Simulation summary

DFT (LDA) gives the 4-formula-unit SrTiO₃ perovskite supercell with 1 Ba substituted for Sr ((001) film at -1% biaxial strain, space group Cmm2, pseudocubic axes a ≤ b, single domain at 0 K and fixed strain) (remark: the same calculation in r2SCAN+rVV10 missed its lab check; for one orientation of the dopants; seems to include a switch that may be irreversible; the cell is polar, so this may be a frozen ferroelectric's response; omits the quantum motion that keeps real SrTiO3 non-polar) a permittivity between fields of ±1 MV/cm (normal to the film) of 309, a polarization induced by 1 MV/cm (normal to the film, in the stiffer sense) of 7.45 μC/cm² and an energy density stored at 1 MV/cm (normal to the film, in the stiffer sense) of 3.48 J/cm³.

r²SCAN+rVV10 with PBEsol's Born charges and ε∞ predicts that perovskite CaTiO₃ with 1 Al substituting for Ti and 1 H interstitial per 8 formula units (stress-free P1 cell, most stable ordering found, pseudocubic frame with a ≤ b ≤ c, single-domain state at 0 K, strain held fixed) (remark: this method missed its lab check; the cell is polar, so this may be a frozen ferroelectric's response; r2SCAN+rVV10 overestimates undoped CaTiO3's permittivity) has a permittivity between fields of ±1 MV/cm (along b) of 112, a polarization induced by 1 MV/cm (along b, in the stiffer sense) of 9.11 μC/cm², an energy density stored at 1 MV/cm (along b, in the stiffer sense) of 3.89 J/cm³, a polarization induced by 1 MV/cm (along b, in the softer sense) of 10.57 μC/cm² and an energy density stored at 1 MV/cm (along b, in the softer sense) of 4.84 J/cm³.

DFT (PBEsol) predicts that TiO₂ in the anatase structure (pseudomorphic (001) layer, biaxial strain ε_∥ = +2%, I41/amd, indexed on the ideal anatase cell with b ≥ a, one domain, constant-strain conditions at 0 K) (remark: the same calculation in r2SCAN+rVV10 missed its lab check) has a permittivity between fields of ±1 MV/cm (normal to the film) of 28.2, a polarization induced by 1 MV/cm (normal to the film) of 2.41 μC/cm² and an energy density stored at 1 MV/cm (normal to the film) of 1.20 J/cm³.

DFT (LDA) predicts that La/Sc co-doped SrTiO₃ perovskite (2 La replacing Sr and 2 Sc replacing Ti per 8 f.u.) (one quasi-random cell, stress-free, space group Cc, pseudocubic axes a ≤ b ≤ c, single domain at 0 K and fixed strain) (remark: the same calculation in r2SCAN+rVV10 missed its lab check; the field probably drives it into or near another form; the cell is polar, so this may be a frozen ferroelectric's response; its symmetry isn't settled; omits the quantum motion that keeps real SrTiO3 non-polar) has a permittivity between fields of ±1 MV/cm (along c) of 178, a polarization induced by 1 MV/cm (along c, in the stiffer sense) of 6.36 μC/cm², an energy density stored at 1 MV/cm (along c, in the stiffer sense) of 2.88 J/cm³, a polarization induced by 1 MV/cm (along c, in the softer sense) of 24.96 μC/cm² and an energy density stored at 1 MV/cm (along c, in the softer sense) of 13.74 J/cm³.

DFT (PBEsol) gives rutile-phase TiO₂ with 1 substitutional Sn on the Ti sublattice per 8-formula-unit supercell ((101)-oriented film, in-plane lattice fixed to that of SnO₂, space group P1, axes as in undistorted rutile, single-domain state at 0 K, strain held fixed) (remark: the same calculation in r2SCAN+rVV10 missed its lab check; for one orientation of the dopants; the cell is polar, so this may be a frozen ferroelectric's response; undoped rutile TiO2 comes out much too soft) a permittivity between fields of ±1 MV/cm (normal to the film) of 104, a polarization induced by 1 MV/cm (normal to the film, in the stiffer sense) of 9.04 μC/cm² and an energy density stored at 1 MV/cm (normal to the film, in the stiffer sense) of 4.49 J/cm³.

r²SCAN+rVV10 with PBEsol's Born charges and ε∞ gives a perovskite SrTiO₃ supercell of 4 formula units with 2 Ti replaced by Ga and 1 O removed (lowest arrangement found, stress-free, space group Amm2, pseudocubic axes a ≤ b ≤ c, single domain at 0 K and fixed strain) (remark: this method missed its lab check; omits the quantum motion that keeps real SrTiO3 non-polar) a permittivity between fields of ±1 MV/cm (along b) of 71.6, a polarization induced by 1 MV/cm (along b) of 6.25 μC/cm² and an energy density stored at 1 MV/cm (along b) of 2.96 J/cm³.

DFT (PBEsol) gives perovskite LaAlO3 ((001) film at -2% biaxial strain, space group I4/mcm, pseudocubic axes a ≤ b, single domain at 0 K and fixed strain) (remark: not checked against measurements) a permittivity between fields of ±1 MV/cm (normal to the film) of 28.5, a polarization induced by 1 MV/cm (normal to the film) of 2.44 μC/cm² and an energy density stored at 1 MV/cm (normal to the film) of 1.22 J/cm³.

DFT (LDA) predicts that Al-doped rutile TiO₂ with 2 Al replacing Ti and 1 O vacancy per 16 formula units (lowest arrangement found, (110) film at 0% biaxial strain, space group Fmm2, the ideal rutile cell's axes a ≤ b, single domain at 0 K and fixed strain) (remark: the same calculation in r2SCAN+rVV10 missed its lab check; functionals disagree on whether it's polar; for one orientation of the dopants; the cell is polar, so this may be a frozen ferroelectric's response; undoped rutile TiO2 comes out much too soft) has a permittivity between fields of ±1 MV/cm (normal to the film) of 88.1, a polarization induced by 1 MV/cm (normal to the film, in the stiffer sense) of 7.40 μC/cm² and an energy density stored at 1 MV/cm (normal to the film, in the stiffer sense) of 3.38 J/cm³.